First-principles data

* junction between ZnSe1−xTex (x = 0.5) and ZnS1−xSex (x = 0.3125), (001) orientation, at the in-plane lattice constant of GaAs: HSE06+SOC CBM of the second layer relative to the first layer -0.227 eV, VBM of the first layer relative to the second layer 0.990 eV, calculated E_g(first layer) 1.92 eV, calculated E_g(second layer) 2.68 eV
* junction between AlxGa1−xAs (x = 0.1875) and In0.1875Al0.25Ga0.5625As0.9375Sb0.0625, (001) orientation, at the in-plane lattice constant of GaAs: HSE06+SOC CBM of the second layer relative to the first layer -0.0877 eV, VBM of the first layer relative to the second layer -0.175 eV, calculated E_g(first layer) 1.53 eV, calculated E_g(second layer) 1.27 eV
* In0.5625Ga0.4375P/Al0.3125Ga0.6875As0.625P0.375 on GaP0.8125Sb0.1875(110): HSE06+SOC CBM of the second layer relative to the first layer 0.187 eV, VBM of the first layer relative to the second layer -0.00919 eV, calculated E_g(first layer) 1.80 eV, calculated E_g(second layer) 1.98 eV
* junction between ZnxCd1−xTe (x = 0.0625) and Zn0.1875Cd0.6875Mg0.125Te, (001) orientation, at the in-plane lattice constant of CdTe: HSE06+SOC CBM of the second layer relative to the first layer 0.139 eV, VBM of the first layer relative to the second layer 0.0547 eV, calculated E_g(first layer) 1.27 eV, calculated E_g(second layer) 1.46 eV